zinc blende GeSi, Hf at the Si position, ordered model, neutral by GGA-PBEsol (remark: from a small supercell, whose images affect the defect strongly) → radial distance R of the 4 nearest Ge atoms from Hf 2.58 angstrom, radial force constant kr between Hf and each of its 4 nearest Ge neighbours 8.8 eV/Å²